Crystal	Case	Method	Remark	Change in the conduction band offset (GaSe-type AlS's edge minus the polar layer's) [eV]	Change in the mean electrostatic potential at GaSe-type AlS's atoms relative to the polar layer's [V]
bilayer of one GaSe-type AlS layer on one polar α-In₂Se₃-type Ga₂S₃ layer	1×1 on 1×1 cells, the polar layer strained to fit, as the polar layer's dipole switches from away from GaSe-type AlS to toward it	HSE06 on r²SCAN+rVV10 geometries	not checked against measurements	-1.719	1.670